Simulation summary

We ran r2SCAN on a Zn atom (bonded to 4 O; 3.04 Å from the defect) at interstitial H (charge -1; as H on metal; nearest metals In at 1.8 Å, In at 2.0 Å, In at 2.9 Å, Zn at 3.0 Å and Zn at 3.0 Å) in a-InGaZnO (In:Ga:Zn = 1:1:2) (remark: not checked against measurements; a learned potential made the glass; usually not the lowest form at this charge; includes a lasting rearrangement of the glass; without the cell's charged background, about 0.2 eV higher per unit of positive charge; with the core hole its sign may differ) and found that its Zn 1s XPS binding energy shift (initial-state approximation) referenced to the mean of all Zn sites in the defect-free film is -0.09 eV and its initial-state Zn 1s core-level binding energy shift relative to the same atom in the defect-free structure is -0.33 eV.